Simulation summary

When the gas-phase dissociative ionization e⁻ + RuO2H → RuO2⁺ + H + 2 e⁻ is calculated with PBE0-D3(BJ)//ωB97X-D3(BJ) (remark: not checked against measurements), the 0 K thermochemical threshold energy is 12.51 eV.
When the gas-phase dissociative electron attachment e⁻ + GeH3(SMe) → GeH2(SMe)⁻ + H is calculated with PBE0-D3(BJ)//ωB97X-D3(BJ) (remark: not checked against measurements), the 0 K thermochemical threshold energy is 1.38 eV.
When the gas-phase dissociative electron attachment e⁻ + Sn(tBu)(NMe2)3 → Sn(tBu)(NMe2)2⁻ + NMe2 is calculated with r²SCAN-D4//ωB97X-D3(BJ) (remark: not checked against measurements), the 0 K thermochemical threshold energy is 0.14 eV.
When the gas-phase dissociative electron attachment e⁻ + ScOBr → ScO + Br⁻ is calculated with r²SCAN-D4//ωB97X-D3(BJ) (remark: not checked against measurements), the 0 K thermochemical threshold energy is 0.93 eV.
When the electron-attachment-induced fragmentation of vapor-phase IrO2H2 into IrO2H⁻ and neutral H is calculated with r²SCAN-D4//ωB97X-D3(BJ) (remark: not checked against measurements), the 0 K thermochemical threshold energy is 0.18 eV.
We ran B2GP-PLYP-D3(BJ)//ωB97X-D3(BJ) on the gas-phase dissociative electron attachment e⁻ + SnH2(OMe2) → SnH(OMe2)⁻ (as loosely held pieces) + H (remark: not checked against measurements) and found that its 0 K thermochemical threshold energy is 1.90 eV.
When the gas-phase dissociative ionization e⁻ + TiCp(NH2)2 → Ti(NH2)2 + Cp⁺ + 2 e⁻ is calculated with PBE0-D3(BJ)//ωB97X-D3(BJ) (remark: not checked against measurements), the 0 K thermochemical threshold energy is 12.38 eV.
When the electron-attachment-induced fragmentation of vapor-phase CrI3 into CrI2⁻ and neutral I is calculated with ωB97M-V//ωB97X-D3(BJ) (remark: not checked against measurements; unsure, as CCSD(T) disagrees), the 0 K thermochemical threshold energy is -1.76 eV.